gas-phase dissociation TiCl4(NCMe)⁻ (in loosely held pieces) → TiCl3(NCMe)⁻ (rearranged) + Cl, NCMe: acetonitrile by ωB97M-V//ωB97X-D3(BJ) (remark: not checked against measurements; unsure, as CCSD(T) disagrees; the ion may have a lower form) => dissociation energy at 0 K 3.87 eV
gas-phase dissociation IrCp(CO)(NCMe)⁻ → Ir(CO)(NCMe)⁻ (rearranged) + Cp, NCMe: acetonitrile by ωB97M-V//ωB97X-D3(BJ) (remark: not checked against measurements; the ion may have a lower form) => dissociation energy at 0 K 2.32 eV
gas-phase dissociation TaCl3(OiPr)2⁺ → TaCl3(OiPr)⁺ + OiPr by ωB97M-V//ωB97X-D3(BJ) (remark: not checked against measurements) => dissociation energy at 0 K 1.44 eV
gas-phase dissociation YCp2H⁺ (rearranged) → YCp2⁺ + H by ωB97M-V//ωB97X-D3(BJ) (remark: not checked against measurements) => dissociation energy at 0 K 0.89 eV
gas-phase dissociation Co(CO)(NO)(NMe3)⁻ → Co(NO)(NMe3)⁻ (as loosely held pieces) + CO by ωB97M-V//ωB97X-D3(BJ) (remark: not checked against measurements; spin-contaminated) => dissociation energy at 0 K 1.78 eV
gas-phase dissociation tmeda⁺ → (CH3)2NCH2CH2 + NMe2⁺ (rearranged), parent molecule: tetramethylethylenediamine by ωB97M-V//ωB97X-D3(BJ) (remark: not checked against measurements) => dissociation energy at 0 K 1.84 eV
gas-phase dissociation ZrCp(NMe2)2⁺ → ZrCp(NMe2) + NMe2⁺ (rearranged) by ωB97M-V//ωB97X-D3(BJ) (remark: not checked against measurements) => dissociation energy at 0 K 4.37 eV
the gas-phase dissociation Sc(iPr)Cl2⁻ (rearranged) → ScCl2⁻ + iPr by ωB97M-V//ωB97X-D3(BJ) (remark: not checked against measurements) => dissociation energy at 0 K 2.28 eV
gas-phase dissociation V(NtBu)F3⁺ → V(NtBu)F2⁺ + F by ωB97M-V//ωB97X-D3(BJ) (remark: not checked against measurements; the double hybrid and the other functionals disagree; spin-contaminated; the ion is at best metastable) => dissociation energy at 0 K 3.72 eV
gas-phase dissociation Cu(thd)2⁻ → Cu(thd)⁻ + thd, thd: 2,2,6,6-tetramethyl-3,5-heptanedionato by ωB97M-V//ωB97X-D3(BJ) (remark: not checked against measurements) => dissociation energy at 0 K 4.19 eV
gas-phase dissociation Pt(vtms)(CO)2⁺ → Pt(CO)2 + SiMe3(vinyl)⁺, vtms: vinyltrimethylsilane by ωB97M-V//ωB97X-D3(BJ) (remark: not checked against measurements) => dissociation energy at 0 K 2.40 eV
gas-phase dissociation Pd(NH2)(hfac)⁻ → Pd(NH2)⁻ + hfac, hfac: hexafluoroacetylacetonato by ωB97M-V//ωB97X-D3(BJ) (remark: not checked against measurements) => dissociation energy at 0 K 4.52 eV
gas-phase dissociation LaEt3⁺ → LaEt2 + C2H5⁺ by ωB97M-V//ωB97X-D3(BJ) (remark: not checked against measurements) => dissociation energy at 0 K 4.18 eV
the gas-phase dissociation MgPhCl⁺ (rearranged) → MgPh⁺ + Cl by ωB97M-V//ωB97X-D3(BJ) (remark: not checked against measurements) => dissociation energy at 0 K 3.12 eV
the gas-phase dissociation Hf(OMe)3(OSiMe3)⁻ → Hf(OMe)3⁻ + OSiMe3 by ωB97M-V//ωB97X-D3(BJ) (remark: not checked against measurements; the ion is at best metastable) => dissociation energy at 0 K 5.02 eV
gas-phase dissociation Co(vtms)(CO)2(NO)⁺ → Co(CO)2(NO) + SiMe3(vinyl)⁺, vtms: vinyltrimethylsilane by ωB97M-V//ωB97X-D3(BJ) (remark: not checked against measurements; spin-contaminated) => dissociation energy at 0 K 3.29 eV